First-principles data

Q: What does r²SCAN+rVV10 give for a surface Zr atom (bonded to 6 O; 0.9 Å below the adsorbate-free surface's top heavy atom) beside reacted SiMe3Cl (split into C3H9Si (on O) and Cl (on Zr)) on clean (001) face of ZrO₂ in the monoclinic phase (adsorbed at a surface density of 0.93 × 10¹⁴ per cm²) (remark: the surface is metastable, as it has a lower form; other products may be lower)?
A: The smallest bonded Zr–O distance is 2.04 angstrom and the Zr-O bond length (max) is 2.29 angstrom.